DFT results

YIrP2 in I-4m2 was studied in PET-OMat-S (machine-learned potential), where its bulk elastic modulus equals 131 GPa.

Within PBEsol, CaFeOS in P21 is found to have a bulk elastic modulus of 77 GPa.

Within HSE06, Hf2W3Pt in R-3m is found to have a bulk elastic modulus of 235 GPa.

Within MACE-MPA-0 (machine-learned potential), In4Bi in P-3m1 is found to have a bulk elastic modulus of 32 GPa.